First-principles data

[HSE06] ZnO, N interstitial defect (Nᵢ), charge +2, spin 1/2, about Cs symmetry, nucleus: Zn with 4 O at 1.93 to 2.15 Å, 2.88 Å from the atom with the most spin, mean of 2 alike (remark: this charge is never the stable one): quadrupole coupling constant of ⁶⁷Zn = 34.3 MHz, η = 0.13, net spin within the atom's Voronoi cell = 0.007 electrons, atomic s spin population ρ_s (PAW sphere) = 0.002 electrons, spin-up minus spin-down p occupation in the atom's PAW sphere = 0.003 electrons, d-projected spin magnetization within the atom's PAW sphere = 0.003 electrons